DFT results

[PET-OMat-S (machine-learned potential)] AlB6As7 (R3, rhombohedral): B_0 = 114 GPa
[PBEsol] potassium manganese bromide KMnBr6 (R-3, rhombohedral): heat of formation = -0.86 eV per atom
[PBEsol] barium scandium bismuth oxide Ba2ScBiO6 (P4/mmm, tetragonal), P4/mmm ordering, 67% unlike pairs: atomic volume = 14.7 Å^3/atom
[r²SCAN] CdTiPt6 intermetallic (P4/mmm, tetragonal): heat of formation = -0.64 eV per atom
[PBEsol] BaTa2As2O11 (R-3m), +1.5% shear strain between [1-100] and [11-20]: elastic strain energy = 0.539 meV atom⁻¹, shear stress = 0.809 GPa
[r2SCAN+D3(BJ)] iron tantalum telluride FeTaTe3 (P21/m, monoclinic), in the ferromagnetic phase: density of electronic states g(E) within roughly 0.2 eV on either side of the Fermi level = 0.510 states/eV per atom, spin polarization near the Fermi level = -23.54 %, maximum atom-resolved spin moment = 2.573 μ_B
[r²SCAN] yttrium titanium nitride Y5Ti3N8 (I4/mmm, tetragonal), C2/m ordering, 58% unlike pairs: heat of formation = -1.75 eV per atom
[r²SCAN] lutetium iridium oxide Lu3IrO (R-3c, rhombohedral): atomic volume = 18.7 Å^3/atom
[r²SCAN] Mg3GaSn4 intermetallic (Pmmm, orthorhombic), (001) plane strained biaxially by -1%: computed E_g = 0.00 eV
[r²SCAN] K2TaCl6 (Fm-3m), -1% biaxial strain in the (110) plane: density of electronic states g(E) within roughly 0.2 eV on either side of the Fermi level = 0.970 states/eV per atom, elastic strain energy = 0.768 meV atom⁻¹, average in-plane stress (σ_xx + σ_yy)/2 (tensile > 0) = -0.354 GPa
[HSE06] BaAg2SiO3Se (Cmm2): ρ = 5.765 g/cm^3, ⟨d_NN⟩ = 2.038 Å, a = 7.953 Å, b = 9.362 Å, lattice constant c = 7.863 Å, avg. 1NN shell distance (O site) = 1.639 Å
[HSE06] Nb2C (diniobium carbide) (P-3m1, trigonal), strained +3.6% in shear between [1-100] and [11-20]: computed E_g = 0.00 eV [lab value: unstrained NbC0.5 (alloy, orthorhombic): band gap 0 eV (a metal, no gap)]
[HSE06] lithium molybdenum telluride Li2MoTe4 (I-42m, tetragonal): computed E_g = 0.64 eV
[r2SCAN+D3(BJ)] ReF6 (rhenium hexafluoride) (R-3, rhombohedral), in the unit cell of MnF6: density of electronic states g(E) within roughly 0.2 eV on either side of the Fermi level = 0.731 states/eV per atom, spin polarization near the Fermi level = 100 %, maximum atom-resolved spin moment = 0.555 μ_B
[r²SCAN] rubidium manganese hydride Rb3MnH6 (Fm-3m, cubic): maximum atom-resolved spin moment = 2.274 μ_B, Hill-averaged Poisson ratio = 0.323, longitudinal sound speed in the polycrystalline material = 3.488 km/s, isotropic aggregate V_S = 1.784 km/s, elastic-constant Debye temperature T_D = 234.2 K
[PBEsol] MnAl (manganese aluminum) (Pm-3m, cubic), (001) plane strained biaxially by +2.4%: ρ = 5.442 g/cm^3, ⟨d_NN⟩ = 2.534 Å, distance from aluminum to the closest atom in its first coordination shell = 2.534 Å, longest Al bond length in the first coordination shell = 2.534 Å, strain perpendicular to the (001) plane = -3.709 % [lab value: unstrained MnAl (τ (L1_0), P4/mmm): density 5.2 g/cm³]